DFT results

[harmonic transition-state theory on r2SCAN+rVV10//rev-vdW-DF2] formation of Co(PF3)4* and H* from CoH(PF3)4* on the Co/Si-terminated CoSi(100) slab with PF3 preadsorbed at a surface density of 2.6 nm⁻², surface cell area 1.56 nm² (remark: the same calculation in rev-vdW-DF2 missed its lab check on clean surfaces' barriers; the energy of spin polarization is rev-vdW-DF2's; the slab's lower magnetic state isn't used; may be too fast, as any rise to the separated fragments isn't counted): log10 of the forward rate constant in s⁻¹ (200 °C) = 6.2, log10 of the forward rate constant in s⁻¹ (300 °C) = 7.4, log10 of the forward rate constant in s⁻¹ (400 °C) = 8.3
[harmonic transition-state theory on RPBE//rev-vdW-DF2] reaction Al(dmap)Cl2* → Al(dmap)Cl* + Cl* on Al-terminated Ni2Al3(10-11), dmap: 1-dimethylamino-2-propoxide: log10 of the forward rate constant in s⁻¹ (200 °C) = 11.8, log10 of the forward rate constant in s⁻¹ (300 °C) = 11.9, log10 of the forward rate constant in s⁻¹ (400 °C) = 12.0, log10 of the backward rate constant in s⁻¹ (300 °C, per site at unit coverages) = 7.0, log10 of the reaction probability per collision from the gas (300 °C) = -0.5
[harmonic transition-state theory on optB88-vdW//rev-vdW-DF2] the reaction CH3CH2OH* + F* → CH3CH2O* + HF* on Rh(111) precovered with 9.9 F per nm², 1.01 nm² cell (remark: the same calculation in rev-vdW-DF2 missed its lab check on clean surfaces' barriers): log10 of the forward rate constant in s⁻¹ (200 °C, per site at unit coverages) = 6.1, log10 of the forward rate constant in s⁻¹ (300 °C, per site at unit coverages) = 7.3, log10 of the forward rate constant in s⁻¹ (400 °C, per site at unit coverages) = 8.1
[harmonic transition-state theory on rev-vdW-DF2] cyclo[CH(SiI2)CHCHCHCH]* ⟶ cyclo[CH(SiI)CHCHCHCH]* + I* on Mo5Si3(110) with Si termination (remark: this method missed its lab check on barriers; only an estimate, as no saddle converged): log10 of the forward rate constant in s⁻¹ (200 °C) = 10.1, log10 of the forward rate constant in s⁻¹ (300 °C) = 10.5, log10 of the forward rate constant in s⁻¹ (400 °C) = 10.8
[harmonic transition-state theory on optB88-vdW//rev-vdW-DF2] reaction Zr(N(CH3)2)(Cp)* → Zr(Cp)* + N(CH3)2* on Al-terminated D023-ZrAl3(110) (remark: the same calculation in rev-vdW-DF2 missed its lab check on barriers; the barrier may be too low, as DFT didn't follow the whole path): log10 of the forward rate constant in s⁻¹ (200 °C) = 2.8, log10 of the forward rate constant in s⁻¹ (300 °C) = 4.6, log10 of the forward rate constant in s⁻¹ (400 °C) = 5.9, log10 of the backward rate constant in s⁻¹ (300 °C, per site at unit coverages) = 1.5
[harmonic transition-state theory on optB88-vdW//rev-vdW-DF2] Mo((CH3)3CN)2Cl2(ads) → Mo((CH3)3CN)Cl2(ads) + (CH3)3CN(ads) on the Mo(110) surface precovered with 6.8 Cl atoms per nm², surface cell area 1.75 nm² (remark: the same calculation in rev-vdW-DF2 missed its lab check on clean surfaces' barriers; a ligand has nearly left the adsorbed molecule; may be too fast, as any rise to the separated fragments isn't counted): log10 of the forward rate constant in s⁻¹ (200 °C) = 4.6, log10 of the forward rate constant in s⁻¹ (300 °C) = 6.0, log10 of the forward rate constant in s⁻¹ (400 °C) = 6.9
[harmonic transition-state theory on optB88-vdW//rev-vdW-DF2] cyclopentadienyl detachment step on Al–Ir-terminated IrAl(110) (Al(N(CH3)2)2(Cp)* → Al(N(CH3)2)2* + (Cp)*) (remark: the same calculation in rev-vdW-DF2 missed its lab check on barriers; an adsorbate's ring lies on the surface, and has nearly left its metal; the barrier may be too low, as DFT didn't follow the whole path): log10 of the forward rate constant in s⁻¹ (200 °C) = 8.7, log10 of the forward rate constant in s⁻¹ (300 °C) = 9.6, log10 of the forward rate constant in s⁻¹ (400 °C) = 10.2
[harmonic transition-state theory on r2SCAN+rVV10//rev-vdW-DF2] H loss from W(CH3)6* to form W(CH2)(CH3)5* and H* on the Si-terminated (112) facet of tetragonal-phase WSi2 already carrying 14.5 Si adatoms per nm², surface cell area 1.24 nm² (remark: the same calculation in rev-vdW-DF2 missed its lab check on clean surfaces' barriers; an adsorbed state may be short-lived; the search may have missed a lower arrangement of the layer; a lower path, on which other bonds change too, may exist; the barrier may be too low, as DFT didn't follow the whole path; may be too fast, as any rise to the separated fragments isn't counted): log10 of the forward rate constant in s⁻¹ (200 °C) = -5.6, log10 of the forward rate constant in s⁻¹ (300 °C) = -2.2, log10 of the forward rate constant in s⁻¹ (400 °C) = 0.3
[harmonic transition-state theory on optB88-vdW//rev-vdW-DF2] the reaction Ru(EtCp)(dmpd)* → Ru(EtCp)* + dmpd* on Ru(10-15) precovered with 1.2 (EtCp) per nm², 1.69 nm² cell, dmpd: 2,4-dimethylpentadienyl (remark: the same calculation in rev-vdW-DF2 missed its lab check on clean surfaces' barriers; may be too fast, as any rise to the separated fragments isn't counted): log10 of the forward rate constant in s⁻¹ (200 °C) = 12.1, log10 of the forward rate constant in s⁻¹ (300 °C) = 12.2, log10 of the forward rate constant in s⁻¹ (400 °C) = 12.2, log10 of the reaction probability per collision from the gas (300 °C, if the layer doesn't block it) = 0.0
[harmonic transition-state theory on optB88-vdW//rev-vdW-DF2] dissociation step *CCC → *C2 + *C on the (110) facet of RuAl terminated by both Al and Ru (remark: the same calculation in rev-vdW-DF2 missed its lab check on barriers): log10 of the forward rate constant in s⁻¹ (200 °C) = 2.7, log10 of the forward rate constant in s⁻¹ (300 °C) = 4.6, log10 of the forward rate constant in s⁻¹ (400 °C) = 5.8, log10 of the backward rate constant in s⁻¹ (300 °C, per site at unit coverages) = 1.3
[harmonic transition-state theory on optB88-vdW//rev-vdW-DF2] elementary step SiH2Cl2* → SiHCl2* + H* on NiSi(111) (Ni/Si termination, Cl precoverage 6.9 nm⁻²), surface cell area 1.16 nm² (remark: the same calculation in rev-vdW-DF2 missed its lab check on clean surfaces' barriers): log10 of the forward rate constant in s⁻¹ (200 °C) = 3.2, log10 of the forward rate constant in s⁻¹ (300 °C) = 4.7, log10 of the forward rate constant in s⁻¹ (400 °C) = 5.8, log10 of the reaction probability per collision from the gas (300 °C, if the layer doesn't block it) = -7.1
[harmonic transition-state theory on optB88-vdW//rev-vdW-DF2] Cl elimination from adsorbed RhCl(CO)2 to adsorbed Rh(CO)2 on Si-terminated RhSi(011) (MnP-type, lattice axes b < a < c) carrying 12.6 H/nm², surface cell area 1.58 nm² (remark: the same calculation in rev-vdW-DF2 missed its lab check on clean surfaces' barriers; the layer rearranges into a higher form than its reference, and a lower one may exist; it may split as it lands; may be too fast, as any rise to the separated fragments isn't counted): log10 of the forward rate constant in s⁻¹ (200 °C) = 9.0, log10 of the forward rate constant in s⁻¹ (300 °C) = 9.5, log10 of the forward rate constant in s⁻¹ (400 °C) = 10.0
[harmonic transition-state theory on r2SCAN+rVV10//rev-vdW-DF2] Cl abstraction by adsorbed Al(CH3CH(CH2)CH3)2 from CuCl* to form Al(CH3CH(CH2)CH3)2Cl* and Cu* over θ phase CuAl2(101) terminated by Al and Cu (remark: the same calculation in rev-vdW-DF2 missed its lab check on barriers; the saddle is only one stage's, and another may be higher; DFT didn't follow the whole path): log10 of the forward rate constant in s⁻¹ (200 °C, per site at unit coverages) = 10.9, log10 of the forward rate constant in s⁻¹ (300 °C, per site at unit coverages) = 11.1, log10 of the forward rate constant in s⁻¹ (400 °C, per site at unit coverages) = 11.1, log10 of the backward rate constant in s⁻¹ (300 °C, per site at unit coverages) = 10.0
[harmonic transition-state theory on rev-vdW-DF2] decomposition of SiCl2* into SiCl* and Cl* over the Mo/Si-terminated (110) facet of MoSi2 in its tetragonal phase (remark: this method missed its lab check on barriers): log10 of the forward rate constant in s⁻¹ (200 °C) = 11.4, log10 of the forward rate constant in s⁻¹ (300 °C) = 11.7, log10 of the forward rate constant in s⁻¹ (400 °C) = 11.8, log10 of the backward rate constant in s⁻¹ (300 °C, per site at unit coverages) = 8.4, log10 of the reaction probability per collision from the gas (300 °C) = 0.0
[harmonic transition-state theory on r2SCAN+rVV10//rev-vdW-DF2] reaction Ti(CH3CH(CH3)O)4* → Ti(CH3CH(CH2)O)(CH3CH(CH3)O)3* + H* on Si/Ti-terminated Ti5Si3(0001) (remark: the same calculation in rev-vdW-DF2 missed its lab check on barriers; run without spin, with rev-vdW-DF2's change with spin added; the program warned about an electronic state): log10 of the forward rate constant in s⁻¹ (200 °C) = 4.8, log10 of the forward rate constant in s⁻¹ (300 °C) = 6.2, log10 of the forward rate constant in s⁻¹ (400 °C) = 7.1, log10 of the backward rate constant in s⁻¹ (300 °C, per site at unit coverages) = -5.9, log10 of the reaction probability per collision from the gas (300 °C) = 0.0
[harmonic transition-state theory on r2SCAN+rVV10//rev-vdW-DF2] the reaction NbI5* → NbI4* + I* on Si-terminated NbSi2(10-12) precovered with 7.8 Cl per nm², 1.53 nm² cell (remark: the same calculation in rev-vdW-DF2 missed its lab check on clean surfaces' barriers; the surface itself rearranges; the layer rearranges into a lower form than its reference; an adsorbed state may be short-lived; it may split as it lands; the layer has a lower arrangement that the search missed; counts from the reactant's rearranged layer; the top may be too high, as its layer is in a higher form than the reactant's; no saddle, as the path falls straight to the products; may be too fast, as any rise to the separated fragments isn't counted): log10 of the forward rate constant in s⁻¹ (200 °C) = 13.0, log10 of the forward rate constant in s⁻¹ (300 °C) = 13.1, log10 of the forward rate constant in s⁻¹ (400 °C) = 13.1